{"compound": "In2SbP", "space_group": "I-42d", "method": "derived from AMSET without the carriers' screening of phonons (r2SCAN's bands fitted to HSE06's, with spin-orbit coupling), and from the phonons' Boltzmann equation (r2SCAN+rVV10)", "dimensionless figure of merit at 600 K, optimized over hole concentration, with the phonon thermal conductivity scaled from 300 K": 0.235}
{"compound": "Cs1 N2 P1", "space_group": "No. 64", "system": "temperature: 600, bands: hse06, carriers: holes, doping: 19", "method": "derived from AMSET without the carriers' screening of phonons (r2SCAN's bands fitted to HSE06's, with spin-orbit coupling), and from the phonons' Boltzmann equation (r2SCAN)", "dimensionless figure of merit at 600 K, optimized over hole concentration, with the phonon thermal conductivity scaled from 300 K": 0.082}